Calculated properties

At the r²SCAN level, Ta7Fe6B8 (space group P6/m) shows a formation energy per atom of -0.59 eV per atom.
At the r2SCAN+U+rVV10 level, RbTlMn2Br8 (space group P-3) shows a net spin moment of 0.00 μB/atom.